Computed values

AgIn5Se8 [P-42m] by r²SCAN+rVV10 → silver 4d occupation number per atom 9.8, occupied Ag 4d band center relative to the valence band maximum -2.95 eV, indium 5s occupation number per atom 1.0, occupied In 5s band center relative to the valence band maximum -6.30 eV, indium 5p occupation number per atom 1.6, selenium 4p occupation number per atom 4.5
Sr2Ga2Ge [#12] by DFT-r2SCAN → germanium 4p occupation number per atom 3.4, barycentre of the filled part of the Ge 4p band referenced to the Fermi energy -2.76 eV